Computed values

Calculations on ordered Mg₃In₀.₅Al₀.₅ (P4/mmm) with M06-SX yield a calculated band gap of 0.00 eV.